triclinic V₄Bi₆CaO₂₀ in P1̄, vanadium monovacancy, 2i site at (0.06, 0.27, 0.76), under the growth conditions most favorable for the defect | r2SCAN with HSE06 band edges | ΔEf(q = +3) with the Fermi energy at the VBM 0.91 eV